Simulation summary

With r²SCAN, we obtain for ReO3 deposited on GaN (000-1) a γ_int of -0.86 J/m2. With dielectric-dependent PBE0, we obtain for the GaN/MgZnO (Mg content 70%) interface (remark: a learned potential made the glass) a calculated insulator band gap of 4.513 eV. Calculations on the 1L WSe2/Al0.7Mg0.3O1.35 interface with r2SCAN with hybrid band edges (remark: a learned potential made the glass; this method failed its lab check) yield an electron tunneling barrier of 1.828 eV and a hole tunneling barrier of 3.365 eV. Calculations on R-3m PtCoO2(01-12) on Fddd Sc2Se3(001) with r2SCAN+rVV10 with HSE06 band edges (remark: this method failed a lab check: a barrier's change between two metals on one substrate) yield a φ_Bn of 0.64 eV and a φ_Bp of 0.61 eV. With r2SCAN with HSE06 band edges, we obtain for TiAl deposited on AlSb (110) (remark: this method failed a lab check: a barrier's change between two contacts on one III–V crystal; this method failed a lab check: a barrier's change between two nitrides or other such compounds on Si or Ge) a φ_Bn of 0.92 eV and a φ_Bp of 0.65 eV. Calculations on CaMg2Bi2 (10-11) deposited on FeSe2 (010) with r2SCAN+rVV10 yield a work of separation of 0.67 J/m2, a minimum distance across the interface d_min of 2.53 angstrom and a dipole potential step across the interface of -1.22 eV. Calculations on Nb (110) deposited on P (010) with r2SCAN+rVV10 yield a minimum distance across the interface d_min of 2.42 angstrom and a dipole potential step across the interface of 0.52 eV. Calculations on crystalline NbN in contact with HfO2, interfacial oxygen 4.5 nm⁻² with r²SCAN (remark: a learned potential made the glass) yield a Φ_m,vac (separated metal slab) of 6.138 eV. With r2SCAN+rVV10, we obtain for Pa (101) deposited on CuAl (10-1) a work of separation of 3.10 J/m2, a minimum distance across the interface d_min of 2.82 angstrom and a Φ(film) − Φ(substrate) of -0.85 eV. With r2SCAN+rVV10 with HSE06 band edges, we obtain for BaCl2 (100) on NiWO4 (010) a valence-band edge of the film above that of the substrate of -0.71 eV and a conduction-band edge of the film above that of the substrate of 1.66 eV. Calculations on the GaAs/ScTaO4 interface with dielectric-dependent PBE0 (remark: a learned potential made the glass; this method failed its lab check) yield a calculated insulator band gap of 5.745 eV. With r2SCAN+rVV10, we obtain for MgI2 (01-11) deposited on BaZnOS (010) a work of separation of 0.46 J/m2, a minimum distance across the interface d_min of 2.47 angstrom and a dipole potential step across the interface of 0.22 eV.